compound  symmetry  theory  m$_e$* [m_0]
rhombohedral YInO$_3$  No. 161  r2SCAN  0.39
cubic Mg$_3$HgS$_4$  No. 215  GLLB-SC  0.25
trigonal Cs$_3$AgMoWO$_8$  No. 156  AM05  3.51
monoclinic LuSbI$_6$  No. 5  HSE06+D3(BJ)  0.76